Simulation summary

GaCu2Mn (Fm-3m), started as Fm-3m; LDA; density of states within about 0.2 eV of the Fermi level: 0.353 states/eV per atom; mean Fermi velocity: 7.001 10⁵ m/s; spin polarisation near the Fermi level: -1.98 %; largest spin moment on one atom: 3.137 μB
InRh2Pu2 (P4/mbm), +2.4% uniaxial strain along [100]; LDA; density of states within about 0.2 eV of the Fermi level: 2.873 states/eV per atom; spin polarisation near the Fermi level: 79.33 %; largest spin moment on one atom: 4.812 μB